First-principles data

MgZnCd<sub>2</sub>S<sub>2</sub>Se<sub>2</sub> (Pm, no. 6)
functional: r²SCAN+rVV10
hole effective mass m<sub>h</sub>* harmonically averaged over directions: 0.391 m_0
mixing energy relative to MgCd<sub>3</sub>S<sub>2</sub>Se<sub>2</sub> and MgZn<sub>3</sub>S<sub>2</sub>Se<sub>2</sub> in the Pm structure: 13.49 meV per atom

Al<sub>2</sub>SiS (I-42d, no. 122), uniaxially strained by +2% along [100], zero transverse strain
functional: PBE0
calculated bandgap: 2.44 eV